With GGA-PBEsol, we obtain for Fe$_{\mathrm{Pt}}$ in Pt$_{6}$Ga$_{8}$Ge (space group R$\bar{3}$, #148) (1 out of 12) a density of states within about 0.4 eV of the Fermi energy of 0.260 states/eV per atom. With TM, we obtain for neutral V$_{\mathrm{C}}$ (next to 1 C) in YC$_{2}$ (space group C2/m, #12) (24-atom simulation cell) a density of states within about 0.4 eV of the Fermi energy of 0.187 states/eV per atom. With DFT-LDA, we obtain for neutral H$_{\mathrm{i}}$ in MgZr$_{2}$Ti (space group P4/mmm, #123) (36-atom simulation cell) a density of states within about 0.4 eV of the Fermi energy of 0.884 states/eV per atom. With r2SCAN+SOC, we obtain for neutral Mo$_{\mathrm{W}}$ in WMoSi$_{2}$ (space group P4mm, #99) (32-atom simulation cell) a density of states within about 0.4 eV of the Fermi energy of 0.307 states/eV per atom. Calculations on Cu$_{\mathrm{Ni}}$ (site 1 of 3) in TaNi$_{7}$ (space group P$\bar{6}$m2, #187) (1 out of 21) with DFT-LDA yield a density of states within about 0.4 eV of the Fermi energy of 1.280 states/eV per atom. Calculations on neutral O$_{\mathrm{i}}$ in Ta$_{4}$Nb$_{4}$CN$_{3}$ (space group P3m1, #156) (48-atom simulation cell) with HSE12s yield a density of states within about 0.4 eV of the Fermi energy of 0.347 states/eV per atom. Calculations on Mg$_{\mathrm{Sn}}$ in AuInSn (space group P4$_{2}$/mmc, #131) (1 out of 8) with r2SCAN+SOC yield a density of states within about 0.4 eV of the Fermi energy of 0.335 states/eV per atom. With rVV10, we obtain for S$_{\mathrm{Se}}$ (3-fold site) in ScSe$_{5}$ (space group Cmcm, #63) (1 out of 30) (remark: doubtful: the cells may differ in a second way, such as a distortion that only some of them made, so their differences needn't come from the stated change) a density of states within about 0.4 eV of the Fermi energy of 0.517 states/eV per atom. With SCAN, we obtain for NbPdGe (space group P-62m) (remark: doubtful: the average over energy may be far from the value at the Fermi level itself, and can even change the other way) a density of states within about 0.4 eV of the Fermi energy of 0.692 states/eV per atom. Calculations on Ba substituting for Sr in SrPdAgSi2 (space group I-4m2) (1 in 5) with HISS yield a density of states within about 0.4 eV of the Fermi energy of 0.335 states/eV per atom. With GGA-PBEsol, we obtain for Al$_{\mathrm{Sb}}$ in Ti$_{7}$Nb$_{3}$Ga$_{3}$Sb$_{3}$ (space group P$\bar{6}$2m, #189) (1 out of 6) a density of states within about 0.4 eV of the Fermi energy of 0.852 states/eV per atom. With r2SCAN+SOC, we obtain for Mg$_{\mathrm{Ag}}$ in AgGa$_{6}$Sn (space group P4/mmm, #123) (1 out of 4) a density of states within about 0.4 eV of the Fermi energy of 0.344 states/eV per atom.